Compound; Functional; R(Te-C_LG) in the reactant, LG = leaving group [angstrom]; Wiberg-Mayer bond order to the leaving group (total); Relaxed force constant (1/compliance constant) of the scissile bond [N/m]; q_Bader(leaving ligand) in the reactant [e]; Electronic dissociation energy to unrelaxed fragments [kJ/mol]
gas-phase reaction Te(vinyl)2 → Te(vinyl) + vinyl; PBE0-D3(BJ); 2.090; 1.01; 241; -0.30; 298
the gas-phase reaction TeMePh → TeMe + Ph; PBE0-D3(BJ); 2.103; 0.99; 243; -0.30; 303
gas-phase reaction Te(vinyl)Cl → TeCl + vinyl; PBE0-D3(BJ); 2.083; 1.01; 236; -0.27; 301
gas-phase reaction TeMe(CF3) → TeMe + CF3; PBE0-D3(BJ); 2.167; 0.91; 212; -0.35; 254